Calculated properties

Crystal	Space group	Method	Calculated energy band gap [eV]	observed
iron vanadium selenide FeV2Se4	P2/m	r²SCAN	0.00	-
TlGeBr3	Pna21	HSE06	2.60	-
sodium cadmium selenide Na6CdSe4	P63mc	HSEsol	2.40	-
niobium bromide NbBr5	C2/m	r²SCAN	1.79	NbBr5 (phase not stated): band gap = 2.0 eV
LaSbF8	Cccm	r²SCAN	5.50	-
titanium cobalt silicide Ti6Co16Si7	R-3m	r²SCAN	0.00	-
cesium lithium cadmium sulfide CsLiCd3S4	R3m	HSE06	2.41	-
Cs3(SO4)F	P-43m	HSE06	6.12	-